Computed values

formula & symmetry & case & functional & remark & result \\
\hline
hexagonal wurtzite Al$_{0.67}$Sc$_{0.33}$N(0001) slab between the Ti-terminated (111) surfaces of two TiN electrodes shorted together & - & 8 cation planes thick, ordered alloy with zigzag chains of the rarer cation, rock-salt TiN strained to fit the film, abrupt single-domain model, with 1/3 N removed for each outermost cation at its top interface, polarized away from the top interface & TASK on r²SCAN+rVV10 geometries & not checked against measurements; the electrode is strained by up to 5.6% & out-of-plane electric field in the film (negative if it opposes the polarization) 8.5 MV/cm \\
bare Cu(111) slab & - & C atom (bonded to 2 H, C and I) of intact adsorbed EtI, coverage 1.14 × 10¹⁴ cm⁻² & r²SCAN+rVV10 & - & bond length C-H 1.09 Å; bond length C-C 1.50 Å; bond length C-I 2.23 Å; height above the adsorbate-free surface's top heavy atom 3.4 Å \\
TaSi2 & P6222 & Si vacancy & LAK + defect scattering theory & not checked against measurements & residual resistivity in the dilute limit (averaged over directions) 44.6 μΩ cm per at.% \\
2D SnS (monolayer, SnS prototype) & - & at +4% strain along the armchair axis with the other axis held, in a form with no polar shift, on the polar form's lattice & GGA-PBEsol & not checked against measurements & energy relative to the polar form 32.56 meV per 4-atom cell \\